First-principles data

When InGaAl4P2As4 (#25) ((1+1) SL) is calculated with PET-OMAD-S (machine-learned potential), the Θ_D (elastic) is 349.0 K.
When PdCoSi2 (#26) is calculated with PET-OMat-S (machine-learned potential), the Θ_D (elastic) is 475.0 K.
We ran PET-OMat-S (machine-learned potential) on ordered Hf0.25Zr0.25Ti0.5Si (#6) ((1+1) SL) and found that its Θ_D (elastic) is 503.4 K.
When ordered InP0.5Sb0.5 (#115) is calculated with PET-MAD-S 1.6 (machine-learned potential), the Θ_D (elastic) is 229.8 K.
We ran PET-OMat-S (machine-learned potential) on HfCoNi (#74) ((1+1) SL) and found that its Θ_D (elastic) is 344.4 K.
When Mg2CdZnSe2S2 (C2/m) (2 + 2 superlattice) is calculated with MACE-MPA-0+D3(BJ) (machine-learned potential), the Θ_D (elastic) is 357.2 K.
When Zr2NbNiSi4 (#6) is calculated with PET-OMat-S (machine-learned potential), the Θ_D (elastic) is 445.4 K.
We ran PET-MAD-S 1.6 (machine-learned potential) on ordered Hf0.25Zr0.25Ti0.5Si0.5Ge0.5 (#6) ((1+1) SL) and found that its Θ_D (elastic) is 434.2 K.
When MnFeNi2 (#139) is calculated with MEAM (force field) (remark: doubtful: it relaxed to a cell whose proportions differ from the given one's by over 8%), the Θ_D (elastic) is 413.1 K.
We ran PET-OMat-S (machine-learned potential) on ordered AlP0.5As0.25Sb0.25 (#82) and found that its Θ_D (elastic) is 399.4 K.
When TiW2VC2 (Pm) is calculated with PET-MAD-S 1.6 (machine-learned potential), the Θ_D (elastic) is 442.7 K.
We ran PET-OMat-S (machine-learned potential) on In4Ga2Sb3As3 (P-4m2) (1 + 1 superlattice) and found that its Θ_D (elastic) is 219.3 K.